Simulation summary

| Crystal | Symmetry | System | Theory | Outer atoms move out from slab middle (Se) [Å] |
|---|---|---|---|---|
| nickel phosphorus triselenide | C2/m, #12 | (001) slab, top layer 3 Se, then P | r²SCAN+rVV10 | 0.02 |